Q: What does HSE06 ΔSCF on r²SCAN geometries give for interstitial Li in monoclinic HfO2 (P21/c) (charge +1, atom: Hf with 7 O at 2.10 to 2.22 Å and 1 Li at 2.60 Å, 2.6 Å from the defect) (remark: such values missed their lab check, which had only other elements; the frozen core may make Hf's shifts 10 to 20% too large)?
A: The core-level Hf 4f binding-energy shift (relative to the perfect crystal) is 0.26 eV.

Task: estimate the PBEsol ΔSCF on r²SCAN geometries result for a F dopant on an O site (F(O)) in zircon-type HfSiO4 (charge +1, atom: Hf with 7 O at 2.03 to 2.29 Å and 1 F at 2.28 Å, 2.3 Å from the defect) (remark: such values missed their lab check, which had only other elements; the frozen core may make Hf's shifts 10 to 20% too large).
Answer: core-level Hf 4f binding-energy shift (relative to the perfect crystal) 0.57 eV

Task: estimate the PBEsol ΔSCF on HSE06 geometries result for a Hf atom (bonded to 6 O at 2.02 to 2.54 Å; 2.1 Å from the defect's centre; 4.7 Å into the amorphous HfO2 from the interface) at an O vacancy (charge +1; spin moment 1 μB; 3.1 Å into the amorphous HfO2 from the interface) in a stack of amorphous HfO2 film on amorphous Al2O3 (remark: atoms' shifts narrowly missed their lab check; one small model of the interface; the mean of any spin-split line; includes a move of the unpaired electrons, which photoemission may not show; the frozen core made Hf's shifts 21% too large in test molecules).
Answer: core-level Hf 4f binding-energy shift (relative to the same atom without the defect) 0.31 eV

Task: estimate the r²SCAN ΔSCF result for a Hf atom (bonded to 5 O at 1.88 to 2.15 Å; bonded to the added O; 3.4 Å into the amorphous HfO2 from the electrode's outer plane) at interstitial O (4.3 Å into the amorphous HfO2 from the electrode's outer plane) in a stack of amorphous HfO2 between TiN(001) electrodes with 5.2 more O per nm² (remark: atoms' shifts narrowly missed their lab check; one small model of the interface; the stack has a lower, rebuilt form; includes a wider rearrangement of the stack; atoms move off their sites; the shift's zero is unsure by a few tenths of an eV; the frozen core made Hf's shifts 21% too large in test molecules).
Answer: core-level Hf 4f binding-energy shift (relative to the mean line 3 to 5.5 Å from the metal in the amorphous HfO2 without the defect) -0.63 eV

Q: What does PBEsol ΔSCF on r²SCAN geometries give for C on O's site next to C on O's site in HfZrO4 (Pc) (polar orthorhombic phase, Hf and Zr in alternate (001) planes, charge +2, on the O site with 2 Hf at 2.04 to 2.13 Å and 1 Zr at 2.17 Å and the O site with 2 Hf at 2.04 to 2.14 Å and 1 Zr at 2.17 Å, atom: Hf with 5 O at 1.96 to 2.16 Å and 2 C at 2.29 to 2.31 Å, 2.3 Å from the defect) (remark: such values missed their lab check, which had only other elements; the frozen core may make Hf's shifts 10 to 20% too large)?
A: The core-level Hf 4f binding-energy shift (relative to the perfect crystal) is 0.15 eV.

Task: estimate the r²SCAN ΔSCF on HSE06 geometries result for a Hf atom (bonded to 1 H at 1.98 Å and 7 O at 2.06 to 2.26 Å; bonded to the added H; 4.0 Å into the orthorhombic Hf0.5Zr0.5O2 from the interface) at interstitial H (charge -1; 4.1 Å into the orthorhombic Hf0.5Zr0.5O2 from the interface) in a stack of (100)-oriented orthorhombic Hf0.5Zr0.5O2 on amorphous SiO2 (remark: atoms' shifts narrowly missed their lab check; one small model of the interface; the alloy is an ordered stand-in; the frozen core made Hf's shifts 21% too large in test molecules).
Answer: core-level Hf 4f binding-energy shift (relative to the same atom without the defect) -0.37 eV

Task: estimate the HSE06 ΔSCF result for a Hf atom (bonded to 5 O at 1.93 to 2.25 Å; 2.4 Å from the defect's centre; 0.5 Å into the amorphous HfO2 from the interface) at an O vacancy with added 2 H (charge +4; 1.2 Å into the amorphous InGaZn4O7 from the interface) in a stack of amorphous HfO2 film on amorphous InGaZn4O7 (remark: atoms' shifts narrowly missed their lab check; one small model of the interface; includes a wider rearrangement of the stack; the passivant doesn't stay bonded at the defect; the frozen core made Hf's shifts 21% too large in test molecules).
Answer: core-level Hf 4f binding-energy shift (relative to the same atom without the defect) 0.81 eV